First-principles data

Compound & Space group & Theory & Result \\
\hline
V$_{4}$Al$_{6}$Ca$_{5}$O$_{24}$ & I4$_{1}$22, tetragonal & HSE06 & calculated lowest direct bandgap 4.55 eV; D$_{calc}$ 3.54 g cm⁻³; signed distance to the hull of all other phases (positive above) 34 meV atom⁻¹ \\
ZnCd$_{4}$S$_{5}$ & R3m, rhombohedral & HSE06 & calculated lowest direct bandgap 2.20 eV; calculated band gap with SOC 2.18 eV \\
beta-HfB$_{2}$O$_{5}$ & - & HSE06 & calculated lowest direct bandgap 6.41 eV; calculated band gap with SOC 6.27 eV \\
In$_{2}$Tl$_{2}$SiS$_{6}$ & I4/mcm, tetragonal & HSE06 & calculated lowest direct bandgap 2.73 eV; calculated band gap with SOC 2.34 eV \\
Cu2Pa4O11 & C2/c & r²SCAN & calculated lowest direct bandgap 1.85 eV; calculated band gap with SOC 1.66 eV \\
LuPaZrO6 & C2/c & HSE06 & calculated lowest direct bandgap 4.97 eV; D$_{calc}$ 9.03 g cm⁻³; signed distance to the hull of all other phases (positive above) 24 meV atom⁻¹ \\
TcCuO$_{4}$ & P3$_{1}$21, trigonal & HSE06 & calculated lowest direct bandgap 2.11 eV \\
Nb$_{3}$BiAg$_{3}$Na$_{9}$O$_{16}$ & R3m, rhombohedral & HSE06 & calculated lowest direct bandgap 1.33 eV \\